When Hf₄GaC₂Te in P6̄m2, No. 187 is calculated with DFT-LDA, the electronic density of states near the Fermi level (within about 0.2 eV) is 0.217 states/eV per atom.
We ran HSE12s+SOC on Ta2AlC MAX phase in P63/mmc (at 10 GPa) and found that its electronic density of states near the Fermi level (within about 0.2 eV) is 0.285 states/eV per atom.
When ScTiPd₆ in P4/mmm, No. 123 (+2% equibiaxial strain in (001)) is calculated with PBEsol+SOC (remark: doubtful), the electronic density of states near the Fermi level (within about 0.2 eV) is 0.476 states/eV per atom.
When MoPd2Cu in I4/mmm is calculated with GGA-PBEsol, the electronic density of states near the Fermi level (within about 0.2 eV) is 0.785 states/eV per atom and the average Fermi velocity is 2.986 10⁵ m/s.
When ψ-Au₃In₂ (+1.6% equibiaxial strain in (101̄0)) is calculated with r²SCAN+SOC, the electronic density of states near the Fermi level (within about 0.2 eV) is 0.270 states/eV per atom.
When La₃Cu₂Sn₄ in C2/m, No. 12 (in the unit cell of La₃Au₂Sn₄) is calculated with GGA-PBEsol, the electronic density of states near the Fermi level (within about 0.2 eV) is 0.423 states/eV per atom, the G_Hill is 34.42 GPa, the Young's modulus E in the Hill approximation is 84.96 GPa, the Poisson's ratio νH in the Hill approximation is 0.234, the vL (polycrystal) is 3.770 km/s and the transverse elastic wave velocity in the polycrystal is 2.221 km/s.
We ran GGA-PBEsol on Fe₂TlS₂ in I4/mmm, No. 139 and found that its electronic density of states near the Fermi level (within about 0.2 eV) is 0.296 states/eV per atom.
When Zr4C2TeSe in P-6m2 is calculated with rVV10, the electronic density of states near the Fermi level (within about 0.2 eV) is 0.228 states/eV per atom.
When MnRuP in P6̄2m, No. 189 is calculated with r²SCAN (remark: not the ground state), the electronic density of states near the Fermi level (within about 0.2 eV) is 0.274 states/eV per atom, the spin polarization near the Fermi level is -54.70 %, the G_Hill is 95.74 GPa, the Young's modulus E in the Hill approximation is 246.9 GPa, the c11 is 341.8 GPa and the c12 is 136.8 GPa.
We ran r²SCAN on Ni3Cu3Ga2 in Pmmm (-3% biaxial strain in the (010) plane) and found that its electronic density of states near the Fermi level (within about 0.2 eV) is 0.374 states/eV per atom, its E(ε) − E(0) is 17.75 meV per atom and its mean in-plane normal stress in the tension-positive convention is -8.728 GPa.
We ran rev-vdW-DF2+U on Sc₂TiO in P6₃/mmc, No. 194 (-1% equibiaxial strain in (0001)) and found that its electronic density of states near the Fermi level (within about 0.2 eV) is 0.785 states/eV per atom.
When face-centered cubic rhodium metal (+2% strain along the [110] axis, no transverse cell relaxation) is calculated with GGA-PBEsol, the electronic density of states near the Fermi level (within about 0.2 eV) is 1.339 states/eV per atom, the average Fermi velocity is 5.980 10⁵ m/s, the E(ε) − E(0) is 8.944 meV per atom and the uniaxial tensile stress (negative in compression) is 10.07 GPa.
When MgCuSTe in P4/mmm, No. 123 (under an applied pressure of 1.5 GPa) is calculated with GGA-PBEsol, the electronic density of states near the Fermi level (within about 0.2 eV) is 0.411 states/eV per atom and the average Fermi velocity is 5.350 10⁵ m/s.
When cubic SrVO₃ (applied [110]–[001] shear of +6.75%) is calculated with revTPSS, the electronic density of states near the Fermi level (within about 0.2 eV) is 0.332 states/eV per atom.
When LiAu₅ in P2/m, No. 10 is calculated with BEEF-vdW, the electronic density of states near the Fermi level (within about 0.2 eV) is 0.259 states/eV per atom.
When BaPtGe3 in I4mm is calculated with SOGGA11, the electronic density of states near the Fermi level (within about 0.2 eV) is 0.359 states/eV per atom.
We ran r²SCAN on SrMgGa₄ in P6/mmm, No. 191 and found that its electronic density of states near the Fermi level (within about 0.2 eV) is 0.421 states/eV per atom.
When AlBPSb in Pm (-3% biaxial strain in the (001) plane, other dimensions held) is calculated with HSE (remark: doubtful: the k-mesh, or the interpolation on it, may be too coarse), the electronic density of states near the Fermi level (within about 0.2 eV) is 0.104 states/eV per atom.
When Ni₂Se₃ in R3̄m, No. 166 (under an applied pressure of 4.5 GPa) is calculated with r²SCAN+rVV10, the electronic density of states near the Fermi level (within about 0.2 eV) is 0.382 states/eV per atom.
We ran vdW-DF-cx on BaSb in P6₃/mmc, No. 194 and found that its electronic density of states near the Fermi level (within about 0.2 eV) is 1.204 states/eV per atom, its average Fermi velocity is 3.204 10⁵ m/s and its energy difference ΔE with respect to the P6̄2m phase is 289.0 meV per atom.
When Pt₅CuSi in P4/mmm, No. 123 is calculated with HSE, the electronic density of states near the Fermi level (within about 0.2 eV) is 0.574 states/eV per atom.
When SrPt₂B₂ in Fddd, No. 70 is calculated with vdW-DF3-opt2, the electronic density of states near the Fermi level (within about 0.2 eV) is 0.438 states/eV per atom.
When Li3Tl in Fm-3m is calculated with TM, the electronic density of states near the Fermi level (within about 0.2 eV) is 0.374 states/eV per atom and the average Fermi velocity is 8.819 10⁵ m/s.
When Sc₃Sn₃Si₂ in P6̄2m, No. 189 (applied [11̄00]–[112̄0] shear of +1.8%) is calculated with r²SCAN, the electronic density of states near the Fermi level (within about 0.2 eV) is 0.516 states/eV per atom, the E(ε) − E(0) is -0.504 meV per atom and the shear stress component is -0.244 GPa.